Task: estimate the DFT (r2SCAN) result for MnCoRuSn [Pmmm].
Answer: DOS near E_F (about ±0.4 eV) 0.679 states/eV per atom, near-E_F spin polarization -4.58 %, highest Γ-point phonon frequency of the simulation cell 275.9 1/cm, maximum local spin moment 3.755 μ_B and energy relative to the composition-weighted average of MnCo2Sn and MnRu2Sn in their P4/mmm forms 32.62 meV/atom

Task: estimate the DFT (LDA) result for Cr2MoSi [Ama2].
Answer: DOS near E_F (about ±0.4 eV) 0.647 states/eV per atom and energy relative to the composition-weighted average of Mo3Si and Cr3Si in their Pm-3n forms 59.64 meV/atom

Q: What does r²SCAN+SOC give for Y3ZnAl2 [P4/mmm]?
A: The DOS near E_F (about ±0.4 eV) is 0.486 states/eV per atom.

Task: estimate the hybrid DFT (HSE06) result for Ti6CN5 [P-3m1].
Answer: DOS near E_F (about ±0.4 eV) 0.297 states/eV per atom

Q: What does DFT (LDA) give for Pd2GaAl2 [C2/m]?
A: The DOS near E_F (about ±0.4 eV) is 0.247 states/eV per atom.

Task: estimate the DFT (r2SCAN) result for PtCuTe4 [P2/m].
Answer: DOS near E_F (about ±0.4 eV) 0.466 states/eV per atom

Q: What does AM05 give for TiTaGe [P4/nmm]?
A: The DOS near E_F (about ±0.4 eV) is 0.628 states/eV per atom.

Task: estimate the r²SCAN+SOC result for HfV2Rh9 [P-3m1] ((0001) biaxial strain, ε_∥ = +1.6%, ε_⊥ = 0).
Answer: DOS near E_F (about ±0.4 eV) 0.724 states/eV per atom

Task: estimate the hybrid DFT (HSE06) result for VNi [P2/m] (on the lattice of VRh).
Answer: DOS near E_F (about ±0.4 eV) 0.862 states/eV per atom and highest Γ-point phonon frequency of the simulation cell 223.9 1/cm

Q: What does DFT (r2SCAN) give for Al3GaN2PAs [Cm]?
A: The DOS near E_F (about ±0.4 eV) is 0.130 states/eV per atom, the highest Γ-point phonon frequency of the simulation cell is 564.8 1/cm and the energy relative to the composition-weighted average of Ga4N2PAs and Al4N2PAs in their I-42m forms is -5.330 meV/atom.

Task: estimate the DFT (PBEsol) result for YNbSe4 [C2/c] ((010) biaxial strain, ε_∥ = +2%, ε_⊥ = 0).
Answer: DOS near E_F (about ±0.4 eV) 0.161 states/eV per atom, elastic strain energy 9.285 meV/atom and average in-plane stress (tensile positive) 2.992 GPa

Q: What does DFT (r2SCAN) give for CrAl3 [I4/mmm]?
A: The DOS near E_F (about ±0.4 eV) is 0.297 states/eV per atom and the maximum local spin moment is 2.882 μ_B.

Task: estimate the DFT (r2SCAN) result for IrPtAg2Cu6 [Pm].
Answer: DOS near E_F (about ±0.4 eV) 0.402 states/eV per atom and highest Γ-point phonon frequency of the simulation cell 249.5 1/cm

Task: estimate the HISS result for NbN [P-62m].
Answer: DOS near E_F (about ±0.4 eV) 0.090 states/eV per atom and highest Γ-point phonon frequency of the simulation cell 702.5 1/cm

Task: estimate the hybrid DFT (HSE06) result for La6N2Se3S [C2].
Answer: DOS near E_F (about ±0.4 eV) 0.343 states/eV per atom

Task: estimate the DFT (PBEsol) result for BaZnAg2Ga [I4mm].
Answer: DOS near E_F (about ±0.4 eV) 0.543 states/eV per atom, G_H 14.46 GPa, VRH Young's modulus 39.95 GPa, elastic tensor component C11 100.5 GPa, elastic tensor component C12 23.69 GPa and elastic tensor component C13 45.14 GPa